First-principles data

compound & space group & system & theory & remark & base-10 logarithm of the solid solubility of nitrogen at 100 °C in atoms per matrix atom & base-10 logarithm of the solid solubility of nitrogen at 400 °C in atoms per matrix atom & base-10 logarithm of the solid solubility of nitrogen at 800 °C in atoms per matrix atom \\
\hline
WC & P-6m2 & interstitial N, N takes a site of C and pushes that atom out, under 1 bar each of NH3 and H2, if no compound forms & r2SCAN+rVV10 on rescaled r2SCAN geometries & not checked against measurements & -60.3 & -33.1 & -20.3 \\
NbAl3 & I4/mmm & interstitial N, under 1 bar each of NH3 and H2, if no compound forms & r2SCAN+rVV10 on rescaled r2SCAN geometries & not checked against measurements & -15.9 & -8.4 & -4.7 \\
VSi$_2$ (vanadium disilicide) & P6$_2$22 & N at an interstitial site, in equilibrium with NH$_3$ and H$_2$ at 1 bar each, compound phases excluded & PBEsol on rescaled r2SCAN geometries & not checked against measurements & -33.2 & -18.0 & -10.7 \\